Calculated properties

intermetallic PdGa3Sn (space group P2_1/m), (010) face, thickness t = 5.8 Å by DFT-HSE06 (remark: doubtful) → N(E) within ~0.2 eV of E_F 0.312 states/eV per atom
intermetallic IrCo2 (space group C2/m) by GAM → N(E) within ~0.2 eV of E_F 0.889 states/eV per atom, spin polarization P close to the Fermi level -58.43 %, largest local magnetic moment (spin contribution) 1.962 μB
Ba3SnN (barium tin nitride) (space group P6_3/mmc), (11-20) face, thickness t = 15.1 Å by DFT-HSE06 → N(E) within ~0.2 eV of E_F 0.714 states/eV per atom
IrTe5 (iridium telluride) (space group C2/m), (010) face, thickness t = 10.2 Å by DFT-PBEsol → N(E) within ~0.2 eV of E_F 0.524 states/eV per atom
La2O (space group P4/mmm), (110) surface, 12.8 Å film by BEEF-vdW → N(E) within ~0.2 eV of E_F 1.058 states/eV per atom
intermetallic TaW2 (space group C2/m) by DFT-PBEsol → N(E) within ~0.2 eV of E_F 0.403 states/eV per atom
intermetallic YNi2CuGa4 (space group R-3m), (11-20) face, thickness t = 4.1 Å by HSEsol → N(E) within ~0.2 eV of E_F 0.458 states/eV per atom
intermetallic SrCaPtAu, slab model of the (110) surface, with a thickness of about 8 Å by DFT-PBEsol (remark: doubtful) → N(E) within ~0.2 eV of E_F 0.404 states/eV per atom